fluorinated monoclinic HfO2(-111), with 18.3 F per nm², Si atom (bonded to O and 3 C) of intact adsorbed SiMe3(OMe), coverage 0.76 per nm² by r²SCAN ΔSCF on r²SCAN+rVV10 geometries (remark: not checked against measurements; the surface is metastable, as it has a lower form; a bond of the surface opens) -> core-level Si 2p3/2 binding-energy shift (relative to Si bonded to O and 3 C in gaseous SiMe3(OMe)) 1.81 eV, initial-state part of the Si 2p3/2 shift (relative to Si bonded to O and 3 C in gaseous SiMe3(OMe)) 2.71 eV, final-state (screening) part of the Si 2p3/2 shift (relative to Si bonded to O and 3 C in gaseous SiMe3(OMe)) -0.90 eV
hydroxylated wurtzite ZnO(10-10) with 3.0 on-top OH, 3.0 μ-OH and 3.0 H2O per square nanometre, Si atom (in C4H13N2Si; bonded to H and 2 N, and to O of the surface) of the adsorbed product of the step O-H* + SiH(NMe2)3 → O-SiH(NMe2)2* + HNMe2, surface coverage 0.75 nm⁻² by r²SCAN ΔSCF on r²SCAN+rVV10 geometries (remark: not checked against measurements; the product may have lower forms) -> Si 2p3/2 core-level shift relative to Si bonded to H and 3 N in gas-phase SiH(NMe2)3 -0.43 eV, initial-state part of the Si 2p3/2 shift (relative to Si bonded to H and 3 N in gaseous SiH(NMe2)3) 0.39 eV, final-state (screening) part of the Si 2p3/2 shift (relative to Si bonded to H and 3 N in gaseous SiH(NMe2)3) -0.82 eV